DFT results

W4Te3S5 (space group Pm) / vdW-DF2 (remark: doubtful: it includes the strain energy of another functional's geometry) / alloy formation enthalpy from the Pmn21 parent compounds WTe₂ and WS₂ -11.55 meV atom⁻¹